compound & symmetry & case & functional & nearest-neighbour distance of He in the bulk, charge state 0 [Å] & net charge on the helium atom from Löwdin population analysis, for the bulk defect with total charge 0 [e] & defect-induced volume change upon relaxation in the bulk, charge 0 [Å³] \\
\hline
Ge (germanium) & Fd3̄m, #227 & helium interstitial at the 90° Shockley partial, Burgers vector 1/6⟨112⟩, line along ⟨110⟩, glide plane (111), core structure: glide set, with the double-period reconstruction, one defect per 16.1 Å of line & r²SCAN & 2.51 & 0.05 & 4.7 \\